According to r²SCAN fit to orders, Monte Carlo, CoMnSe2 (I-42d) (transition: Curie) has a Curie temperature from energy mapping of 314 K. At the r²SCAN+U fit to orders, Monte Carlo level, Mn2FeSbO6 (R3) (transition: Curie) shows a Curie temperature from energy mapping of 273 K.